Simulation summary

* O vacancy near the interface of amorphous HfO₂ on monolayer WS₂, 5.1 Å from interface 2 in a-HfO₂, coordinated by 3 Hf: r2SCAN+rVV10 (remark: one site in one model; one charge is only metastable; the same calculation in HSE06 missed its lab check) +1/0 transition energy above the valence-band top of single-layer WS₂ 2.08 eV